Calculated properties

PET-MAD-S 1.6 (machine-learned potential) run on Sn (Fd-3m), at 8 gigapascals finished: B_0 = 77 GPa; vs lab value: Sn (α (diamond cubic), Fd-3m) at ambient pressure: bulk modulus = 42.6 GPa
MACE-MPA-0 (machine-learned potential) run on Zn5STe4 (R3m) finished: B_0 = 46 GPa
GGA-PBE run on GeSb (Fm-3m) finished: B_0 = 59 GPa
PET-OMat-S (machine-learned potential) run on TaNbP2 (P-6) finished: B_0 = 140 GPa
r²SCAN run on InP finished: B_0 = 68 GPa; vs lab value: bulk modulus = 71 GPa (cubic)
r²SCAN run on purple plague (AuAl2) (Fm-3m) finished: B_0 = 120 GPa
PET-OMat-S (machine-learned potential) run on Sb5AlP6 (Pm) finished: B_0 = 29 GPa
GGA-PBEsol run on SiGe (P3m1) finished: B_0 = 82 GPa